Computed values

Q: What does PET-OMAD-S (machine-learned potential) give for a neutral calcium monovacancy (VCa) (site 1 of 3) in AlMg$_4$Ca$_5$ (space group #123) (40-atom supercell, elemental reference states)?
A: The formation energy is 1.34 eV.

Task: estimate the SevenNet-0 (machine-learned potential) result for a neutral Ti-on-Ni antisite (13-fold site) in Ti3Co4Ni2Al3 (space group P4mm) (48-atom cell, from the pure elements).
Answer: formation energy 1.08 eV

Task: estimate the DFT-PBEsol result for Mg substituting for Ga (next to 3 N) in Ga4N3As (space group Cm) (1 in 16).
Answer: substitution energy -0.56 eV

Task: estimate the TM result for Al$_7$Ag$_5$ (space group #10).
Answer: density of states within about 0.4 eV of the Fermi level 0.343 states/eV per atom

Task: estimate the PET-OMAD-S (machine-learned potential) result for the (100) face of inverse perovskite Sr$_3$GeO (space group #62) (film 10.6 angstroms in thickness).
Answer: surface energy 0.51 J/m²

Q: What does DFT-r2SCAN give for an isolated sheet of MoNbSe$_4$ (space group #12) (1 layer thick)?
A: The density of states within about 0.2 eV of the Fermi level is 0.549 states/eV per atom.

Q: What does DFT-r2SCAN give for neutral Rh on the Nb site in cubic MnNb$_{6}$Rh (space group #200) (32-atom cell)?
A: The mean outward shift of the defect site's first shell of neighbours is -0.016 Å and the largest shift of a host atom is 0.091 Å.

Task: estimate the N12 result for B substituting for C in MnHgC4N4Se4 (space group I-4) (1 in 8).
Answer: net spin moment of the cell 9 μB and largest spin moment on one atom 4.157 μB

Task: estimate the DFT-PBEsol result for Au6Sn2Bi3Sb (space group Amm2).
Answer: bulk modulus 85 GPa

Task: estimate the rev-vdW-DF2 result for In$_5$CoHf (space group #123).
Answer: density of states within about 0.4 eV of the Fermi level 0.486 states/eV per atom

Task: estimate the DFT-HSE06 result for La substituting for Sc in ScIrCoGa (space group F-43m) (1 in 8).
Answer: density of states within about 0.4 eV of the Fermi level 0.169 states/eV per atom

Task: estimate the DFT-HSE06 result for the (001) face of CrBaO$_4$ (space group #63) (film 15.9 angstroms in thickness).
Answer: surface energy 0.23 J/m²

Q: What does DFT-r2SCAN give for the (11-20) surface of Ti2V2CN3 (space group R-3m) (4.4 Å film)?
A: The density of states within about 0.2 eV of the Fermi level is 0.584 states/eV per atom.

Q: What does DFT-PBEsol give for the (100) face of Ga$_2$Co$_3$Ge$_2$ (space group #71) (film 5.8 angstroms in thickness)?
A: The work function is 4.86 eV.

Q: What does DFT-r2SCAN give for NiRh$_3$ (space group #47)?
A: The density of states within about 0.2 eV of the Fermi level is 1.500 states/eV per atom, the mean Fermi velocity is 2.912 10⁵ m/s, the shear modulus (Hill average) is 133.3 GPa, the Young's modulus (Hill average) is 343.0 GPa, the Poisson's ratio (Hill average) is 0.286 and the longitudinal speed of sound in a polycrystal is 6.160 km/s.

Q: What does M05-2X give for the neutral hydrogen interstitial (H$_\text{i}$) in ordered CaSe$_{0.8}$Te$_{0.2}$ (space group #87) (30 atoms/cell) (remark: doubtful)?
A: The calculated widest gap near the Fermi level is 3.837 eV.

Task: estimate the DFT-HSE06 result for the (001) surface of NiZnAs (space group P4/nmm) (5.5 Å film).
Answer: density of states within about 0.2 eV of the Fermi level 0.635 states/eV per atom

Task: estimate the DFT-PBEsol result for the (10-10) face of Zn$_2$Au$_4$LaMg (space group #166) (film 6.4 angstroms in thickness).
Answer: density of states within about 0.2 eV of the Fermi level 0.473 states/eV per atom

Task: estimate the DFT-r2SCAN result for the (001) face of PdScP (space group #62) (film 7.4 angstroms in thickness).
Answer: work function 3.10 eV

Q: What does DFT-PBEsol give for ordered LiSi$_{1.5}$Ge$_{0.5}$As$_3$ (space group #1)?
A: The transverse speed of sound in a polycrystal is 2.468 km/s and the elastic Debye temperature is 294.3 K.

Task: estimate the rVV10 result for an isolated sheet of Al$_2$Mg$_2$S$_3$Te$_2$ (space group #164) (2 monolayers).
Answer: calculated band gap 2.07 eV

Q: What does DFT-HSE06 give for a neutral Zr vacancy (site 1 of 2) in ZrO2 (space group C2/m) (36-atom cell, O-rich) (remark: doubtful: two programs disagree under PBEsol)?
A: The formation energy is 8.42 eV.

Q: What does SCAN+rVV10 give for Ca$_2$BaPSb (space group #99)?
A: The volume is 37.7 Å³ per atom.

Task: estimate the vdW-DF2 result for indium-site cadmium (CdIn) (12-fold site) in In$_3$Cu$_2$Ag$_7$ (space group #6) (1 of 9 replaced).
Answer: density of states within about 0.4 eV of the Fermi level 0.296 states/eV per atom

Task: estimate the DFT-r2SCAN result for the (10-10) face of Ag$_6$LaSr$_2$ (space group #191) (film 7.1 angstroms in thickness).
Answer: surface energy 0.80 J/m²

Q: What does EV93 give for the (11-20) surface of RbLi2SbBr6 (space group R-3) (10.3 Å film)?
A: The electron affinity is 3.40 eV.

Task: estimate the DFT-PBEsol result for Sc2Ti2Ni7Pd5 (space group I-42m).
Answer: formation energy -0.56 eV per atom

Task: estimate the r²SCAN+D3(BJ) result for sulfur-site bromine (BrS) (site 3 of 6) in Sb$_3$AsS$_6$ (space group #11) (1 of 24 replaced).
Answer: lattice constant a 11.49 Å, lattice constant b 3.775 Å, lattice constant c 12.13 Å, mean distance from the doped site to its nearest neighbour 2.683 Å and change in volume per atom 3.978 %

Q: What does r²SCAN+rVV10 give for the (001) face of InKS (space group #63) (film 9.0 angstroms in thickness)?
A: The surface energy is 0.31 J/m².

Q: What does PET-OMat-S (machine-learned potential) give for Al$_4$CoRh$_5$ (space group #123)?
A: The lowest optical phonon at the zone centre (negative if imaginary) is 75.10 cm⁻¹.

Task: estimate the HSE12s result for Zn$_4$AgAu$_2$ (space group #166).
Answer: calculated band gap 0.00 eV

Q: What does vdW-DF3-opt2 give for HgNa$_2$F$_4$ (space group #12) (remark: doubtful: it includes the strain energy of another functional's geometry)?
A: The formation energy is -2.22 eV per atom.